Q: What does r2SCAN+rVV10 give for hexafluoroacetylacetone (enol) adsorbed on aminated monoclinic HfO2(001), with 3.8 bridging NH2 and 3.8 bridging OH per nm² (intact molecule, surface coverage 0.95 nm^-2) (remark: the surface is metastable, as it has a lower form; at best metastable, as a reacted form is lower in r2SCAN+rVV10; a bond of the surface opens)?
A: The shortest bond from adsorbate O to surface Hf is 2.16 Å, the shortest bond from adsorbate C to surface N is 1.50 Å, the largest change in C-O bond length on adsorption is 0.150 Å, the largest change in C-C bond length on adsorption is 0.079 Å and the largest change in C-F bond length on adsorption is 0.032 Å.